DFT results

Sc6C3As (space group P21/m); r²SCAN; ΔEf: -0.76 eV per atom
HfCu3Se4 (space group P-43m); r²SCAN; shortest Cu–Se bond length: 2.48 Å; shortest Hf–Se bond length: 2.52 Å
Cr2Ce2Si2C (space group C2/m); r²SCAN; average volume per atom: 18.0 Å^3/atom
C20H20Cu5N6O14 (space group P-1); r2SCAN+rVV10 shifted to the HSE06 gap; index of refraction at 58° to the b-axis for a wavelength of 589 nm: 1.56; 589 nm refractive index for polarization 29° off the c-axis: 1.88; refractive index n at 32° from [100] (λ = 589 nm): 1.89